Calculated properties

r²SCAN run on CsRbKCrF6 [F-43m] (remark: doubtful: the cell and its end members may not have kept one structure) finished: ΔE_mix vs. Fm3̄m Cs₂KCrF₆ and Fm3̄m Rb₂KCrF₆ = 2.124 meV atom⁻¹